Simulation summary

- Al4 As1 Sb3 [P4̄3m], neutral oxygen interstitial defect (Oᵢ), 32-atom supercell, elemental reference states: MS2 (remark: doubtful: it includes the strain energy of another functional's geometry) defect formation energy -1.99 eV
- Al2 Ge1 O7 Si1 [Cm], iron incorporated on the silicon sublattice (Fe_Si), 1 of 4 replaced: PBEsol M_tot per cell 4 Bohr magnetons, largest local magnetic moment (spin contribution) 2.661 Bohr magnetons
- Pt2SSe3 [Pm]: PBE+D3(BJ) density of states within about 0.4 eV of the Fermi energy 0.230 states/eV per atom
- As3 Ga1 In2 [Cm], neutral vacancy on the arsenic sublattice (V_As) (site 1 of 6), 36-atom supercell, elemental reference states: MACE-MPA-0 (machine-learned potential) defect formation energy 2.15 eV